Computed values

Compound & Case & Functional & Remark & Result \\
\hline
amorphous Ga-Zn mixed oxide with a molar Ga-to-Zn ratio of 5:1 & O atom (bonded to 3 Ga at 1.86 to 1.92 Å) (the 2nd highest in coupling of 3 such), sample 2, generated by quenching, no defect introduced & r2SCAN with semicore states & such values missed their lab check; a learned potential made the glass & quadrupole coupling C_Q of ¹⁷O 5.35 MHz \\
amorphous In-Zn mixed oxide with a molar In-to-Zn ratio of 1:2 & O atom (neighbours Zn at 1.88 Å (which has 3 O), In at 2.16 Å (5 O), In at 2.23 Å (6 O), In at 2.51 Å (6 O); 2.62 Å from the defect) at an O vacancy (charge +2; the missing O was bonded to 2 In and 2 Zn; nearest metals In at 2.2 Å, Zn at 2.3 Å, Zn at 2.4 Å, In at 2.6 Å and Zn at 3.4 Å) & HSE06 on r2SCAN geometries & such values missed their lab check; a learned potential made the glass; includes a lasting rearrangement of the glass; the sign means little, as η is near 1 & quadrupole coupling C_Q of ¹⁷O -1.57 MHz; field-gradient asymmetry η 0.94 \\
amorphous InGaZnO4 generated with a cooling rate of 270 K/ps & O atom (of a hydroxyl; neighbours Ga at 1.92 Å (which has 4 O), Ga at 2.12 Å (5 O), Zn at 2.28 Å (5 O); H at 1.014 Å; 1.01 Å from the defect) at interstitial H (charge -1; as a hydroxyl; nearest metals Ga at 2.5 Å, Ga at 2.6 Å, Zn at 2.6 Å, In at 2.7 Å and Ga at 2.8 Å) & LAK on r2SCAN geometries & such values missed their lab check; a learned potential made the glass; it may ionize in a larger cell; metals trap two of the electrons, and in HSE06 such forms are almost never as stable as charge +1; includes a lasting rearrangement of the glass; the sign means little, as η is near 1 & quadrupole coupling C_Q of ¹⁷O 3.96 MHz; field-gradient asymmetry η 0.95 \\
amorphous 2:1:3 indium-gallium-zinc oxide & O atom (bonded to 1 In, 1 Ga and 2 Zn; to 1 Ga and 2 Zn without the defect; 3.42 Å from the defect) at an O vacancy (charge 0; the missing O was bonded to 1 In, 1 Ga and 2 Zn; nearest metals Zn at 1.7 Å, In at 1.7 Å, Ga at 2.0 Å, Zn at 2.4 Å and Zn at 3.5 Å) & LAK on r2SCAN geometries & such values missed their lab check; a learned potential made the glass; it may ionize in a larger cell; includes a lasting rearrangement of the glass & quadrupole coupling C_Q of ¹⁷O -2.63 MHz \\